Compound, Symmetry, System, Method, Remark, Result
BaAg2SnS4, I222, "+1% biaxial strain in the (001) plane, other dimensions held", DFT-PBEsol, doubtful: the gap is so narrow that the bands may be inverted, electron effective mass m* 0.31 m0
SiGe, P-6m2, +0.8% biaxial strain in the (0001) plane, DFT-r2SCAN, -, unit-cell edge length a 3.938 Å; c 6.442 Å; density 3.866 g/cc; mean nearest-neighbour (NN) spacing 2.390 Å; d_min(Ge–first shell) 2.411 Å; longest Ge–X distance (X = first-shell neighbor) 2.470 Å